Simulation summary

When ordered K₀.₅Na₀.₅Ta₀.₅Nb₀.₅O₃ (space group F4̄3m, No. 216) is calculated with revTPSS (remark: doubtful: the cell and its end members may not have kept one structure), the energy of mixing ΔE_mix (reference states: K₂TaNbO₆ and Na₂TaNbO₆, both in space group Fm3̄m) is 1.993 meV per atom.